DFT results

With ωB97M-V/SMD//B3LYP-D4 with no outer waters, we obtain for NbOF3(OH)(H2O)⁻ (aq) (distorted octahedral, singlet) a lowest Wiberg bond order from Nb to F of 0.57, a highest Wiberg bond order from Nb to F of 0.59, a Wiberg bond order from Nb to oxo of 1.77, a Wiberg bond order from Nb to hydroxide of 0.80 and a Wiberg bond order from Nb to water of 0.15.
Calculations on the Σ37 (750)[001] symmetric tilt grain boundary in bcc Ta with DFT (PBEsol) (remark: not checked against measurements) yield a work of separation of 4.31 J/m².
With r²SCAN on r²SCAN+rVV10 geometries, we obtain for substitutional N_O defect at the (100) 180° domain wall of Pca2_1 HfO2 (with the tetragonal pattern kept and the polar layers in register, charge -1, defect at (0.25, 0.25, 0.25) of the non-polar parent's cell, 4-fold O site, one defect per 51 Å² of wall, wall moving with oxygen staying in its cation tetrahedron) (remark: not checked against measurements; depends on the cell's width) a barrier for the same area of wall without the defect of 0.321 eV.
With DFT (r2SCAN), we obtain for dissolved Ag in Ti (P63/mmc) (remark: this method missed its lab check) an equilibrium activation energy of diffusion as an interstitial, from its most stable site of 3.07 eV.